Simulation summary

Task: estimate the r²SCAN result for GaNbNi2 (P63/mmc, no. 194).
Answer: magnetic polarization J 0.044 T and spin polarization at the Fermi level 35 %

Task: estimate the r²SCAN result for Pt8Rh2Hf (C2/m, no. 12).
Answer: distance between nearest platinum atoms 2.73 Å, shortest Rh–Pt bond length 2.73 Å and shortest Hf–Pt bond length 2.76 Å

Task: estimate the r²SCAN+U+rVV10 result for PbMnCl5 (C2/c).
Answer: average Bader volume per Pb atom 24.5 Å^3, average Bader volume per Mn atom 9.7 Å^3 and average Bader volume per Cl atom 29.2 Å^3

Task: estimate the r²SCAN result for MnCo2NiGa4 (R-3m).
Answer: CIELAB lightness L* 73, CIELAB a* (+ red, − green) -1, yellowness (b*) 2 and CIELAB chroma 2